DFT results

With HSE06, with r²SCAN's spin-orbit correction, we obtain for α-yttrium disilicate (#2) a calculated photodiode band gap of 6.54 eV. Calculations on sodium zinc orthosilicate (Na₂ZnSiO₄) (#7) with HSE06, without spin-orbit coupling yield a calculated photodiode band gap of 5.06 eV. Calculations on MoAl₂O₆ (#136) (wavelength: 193, thickness: 2000, diameter: 80, bias: 5, gap: HSE06, bands: hse06) with HSE06, with r²SCAN's spin-orbit correction yield a calculated photodiode band gap of 2.21 eV. With HSE06, with r²SCAN's spin-orbit correction, we obtain for Mg3Hg2Se5 (I-4m2) a calculated photodiode band gap of 1.37 eV. Calculations on CaSr₄O₅ (#87) with HSE06, with r²SCAN's spin-orbit correction yield a calculated photodiode band gap of 4.87 eV. With HSE06, with r²SCAN's spin-orbit correction, we obtain for In₂ZnTeS₃ (#10) a calculated photodiode band gap of 1.55 eV. Calculations on inverse spinel zinc orthostannate (#74) with HSE06, with r²SCAN's spin-orbit correction yield a calculated photodiode band gap of 2.82 eV. Calculations on Sn₃SrSe₄ (#6) with HSE06, with r²SCAN's spin-orbit correction yield a calculated photodiode band gap of 0.83 eV. With G₀W₀@r²SCAN, with r²SCAN's spin-orbit correction, we obtain for orthorhombic calcium stannate (wavelength: 266, thickness: 1200, diameter: 40, bias: 3, gap: G0W0, bands: semilocal) a calculated photodiode band gap of 4.78 eV. Calculations on AlZnON (#26) with HSE06, without spin-orbit coupling yield a calculated photodiode band gap of 3.44 eV. Calculations on BeZn₃O₄ (#121) with HSE06, without spin-orbit coupling yield a calculated photodiode band gap of 3.39 eV. With HSE06, with r²SCAN's spin-orbit correction, we obtain for RhSbSe (#198) a calculated photodiode band gap of 1.16 eV. Calculations on silver tellurite (Ag₂TeO₃) (#14) (wavelength: 355, thickness: 2000, diameter: 50, bias: 3, gap: HSE06, bands: semilocal, electron mobility: 40) with HSE06, with r²SCAN's spin-orbit correction (remark: with an input set by hand) yield a calculated photodiode band gap of 3.25 eV. Calculations on BiAgP₂S₆ (#2) with HSE06, with r²SCAN's spin-orbit correction yield a calculated photodiode band gap of 1.59 eV. Calculations on CuCa₂LiN₂ (#136) with HSE06, without spin-orbit coupling yield a calculated photodiode band gap of 2.12 eV. Calculations on AgTmSe₂ (#19) with HSE06, without spin-orbit coupling (remark: 4f levels left out) yield a calculated photodiode band gap of 2.05 eV.